DFT results

Ga2Ir2Ta2Zr (R-3m); r2SCAN meta-GGA; absorption of a small sphere in water (400 to 700 nm): 10 μm²/μm³; absorption of a small sphere in water (700 to 1350 nm): 5.0 μm²/μm³
FeZr (Pm-3m); r2SCAN meta-GGA; absorption of a small sphere in water (400 to 700 nm): 11 μm²/μm³; absorption of a small sphere in water (700 to 1350 nm): 4.0 μm²/μm³
AgBa2PtZn (P2_1/m); r2SCAN meta-GGA; absorption of a small sphere in water (400 to 700 nm): 25 μm²/μm³; absorption of a small sphere in water (700 to 1350 nm): 7.5 μm²/μm³
Cu4GeSi3Sr2 (P-4m2); r2SCAN meta-GGA; absorption of a small sphere in water (400 to 700 nm): 27 μm²/μm³; absorption of a small sphere in water (700 to 1350 nm): 5.6 μm²/μm³
Ca8InPt2 (C2/m); r2SCAN meta-GGA; absorption of a small sphere in water (400 to 700 nm): 40 μm²/μm³; absorption of a small sphere in water (700 to 1350 nm): 6.4 μm²/μm³
CoFe5Pt2 (I4/mmm); r2SCAN meta-GGA; absorption of a small sphere in water (400 to 700 nm): 15 μm²/μm³; absorption of a small sphere in water (700 to 1350 nm): 5.0 μm²/μm³
AuIrLa2Zn4 (Amm2); r2SCAN meta-GGA; absorption of a small sphere in water (400 to 700 nm): 16 μm²/μm³; absorption of a small sphere in water (700 to 1350 nm): 5.5 μm²/μm³
Ga2NiPdSr (I-4m2); r2SCAN meta-GGA; absorption of a small sphere in water (400 to 700 nm): 28 μm²/μm³; absorption of a small sphere in water (700 to 1350 nm): 6.4 μm²/μm³
Sr2RhPd3Sn4 (P-4m2); r2SCAN meta-GGA; absorption of a small sphere in water (400 to 700 nm): 34 μm²/μm³; absorption of a small sphere in water (700 to 1350 nm): 4.6 μm²/μm³
Pd4Y2Zn3 (Cmce); r2SCAN meta-GGA; absorption of a small sphere in water (400 to 700 nm): 19 μm²/μm³; absorption of a small sphere in water (700 to 1350 nm): 5.2 μm²/μm³
TaFe3B2 (P6/mmm); r2SCAN meta-GGA; absorption of a small sphere in water (400 to 700 nm): 13 μm²/μm³; absorption of a small sphere in water (700 to 1350 nm): 4.2 μm²/μm³
NNb6Zn6 (Fd-3m); r2SCAN meta-GGA; absorption of a small sphere in water (400 to 700 nm): 11 μm²/μm³; absorption of a small sphere in water (700 to 1350 nm): 3.8 μm²/μm³
AgCa2N2Ni (Pmmm); r2SCAN meta-GGA; absorption of a small sphere in water (400 to 700 nm): 15 μm²/μm³; absorption of a small sphere in water (700 to 1350 nm): 9.2 μm²/μm³
XA-type AlFe2Ni; r2SCAN meta-GGA; absorption of a small sphere in water (400 to 700 nm): 15 μm²/μm³; absorption of a small sphere in water (700 to 1350 nm): 6.0 μm²/μm³
Ga4PdRh2Y (R-3m); r2SCAN meta-GGA; absorption of a small sphere in water (400 to 700 nm): 21 μm²/μm³; absorption of a small sphere in water (700 to 1350 nm): 5.8 μm²/μm³
AlAu2Zr3 (Fd-3m); r2SCAN meta-GGA; absorption of a small sphere in water (400 to 700 nm): 19 μm²/μm³; absorption of a small sphere in water (700 to 1350 nm): 5.1 μm²/μm³
TaW2MnB4 (Pmm2); r2SCAN meta-GGA; absorption of a small sphere in water (400 to 700 nm): 14 μm²/μm³; absorption of a small sphere in water (700 to 1350 nm): 4.6 μm²/μm³
InNi2Sc4Si4 (C2/m); r2SCAN meta-GGA; absorption of a small sphere in water (400 to 700 nm): 14 μm²/μm³; absorption of a small sphere in water (700 to 1350 nm): 5.0 μm²/μm³
MoRh2B4 (Immm); r2SCAN meta-GGA; absorption of a small sphere in water (400 to 700 nm): 12 μm²/μm³; absorption of a small sphere in water (700 to 1350 nm): 4.2 μm²/μm³
HoSe2 (P4/nmm); r2SCAN meta-GGA; absorption of a small sphere in water (400 to 700 nm): 25 μm²/μm³; absorption of a small sphere in water (700 to 1350 nm): 4.0 μm²/μm³
Ge4LaPd4Sr2 (Immm); r2SCAN meta-GGA; absorption of a small sphere in water (400 to 700 nm): 27 μm²/μm³; absorption of a small sphere in water (700 to 1350 nm): 7.9 μm²/μm³
B4MgTi (P6/mmm); r2SCAN meta-GGA; absorption of a small sphere in water (400 to 700 nm): 16 μm²/μm³; absorption of a small sphere in water (700 to 1350 nm): 8.4 μm²/μm³
Mg6RhAg5 (Immm); r2SCAN meta-GGA; absorption of a small sphere in water (400 to 700 nm): 18 μm²/μm³; absorption of a small sphere in water (700 to 1350 nm): 2.5 μm²/μm³
AuGaSnZr (Pmmm); r2SCAN meta-GGA; absorption of a small sphere in water (400 to 700 nm): 12 μm²/μm³; absorption of a small sphere in water (700 to 1350 nm): 5.9 μm²/μm³
LaMgSi (Pnma); r2SCAN meta-GGA; absorption of a small sphere in water (400 to 700 nm): 13 μm²/μm³; absorption of a small sphere in water (700 to 1350 nm): 4.6 μm²/μm³
Ba2IrCuN (P4/mmm); r²SCAN+rVV10; absorption of a small sphere in water (400 to 700 nm): 20 μm²/μm³; absorption of a small sphere in water (700 to 1350 nm): 7.3 μm²/μm³
IrRhSnZr (F-43m); r2SCAN meta-GGA; absorption of a small sphere in water (400 to 700 nm): 7.8 μm²/μm³; absorption of a small sphere in water (700 to 1350 nm): 7.5 μm²/μm³
HgS2Ta (R-3m); r²SCAN+rVV10; absorption of a small sphere in water (400 to 700 nm): 20 μm²/μm³; absorption of a small sphere in water (700 to 1350 nm): 6.4 μm²/μm³
CdPb3Zr5 (P6_3/mcm); r2SCAN meta-GGA; absorption of a small sphere in water (400 to 700 nm): 14 μm²/μm³; absorption of a small sphere in water (700 to 1350 nm): 5.2 μm²/μm³
La4P3Se (Cmmm); r²SCAN+rVV10; absorption of a small sphere in water (400 to 700 nm): 9.6 μm²/μm³; absorption of a small sphere in water (700 to 1350 nm): 9.2 μm²/μm³
LaMg5Zn2 (Immm); r2SCAN meta-GGA; absorption of a small sphere in water (400 to 700 nm): 16 μm²/μm³; absorption of a small sphere in water (700 to 1350 nm): 4.0 μm²/μm³
CuLaPdSi2 (I-4m2); r2SCAN meta-GGA; absorption of a small sphere in water (400 to 700 nm): 19 μm²/μm³; absorption of a small sphere in water (700 to 1350 nm): 8.2 μm²/μm³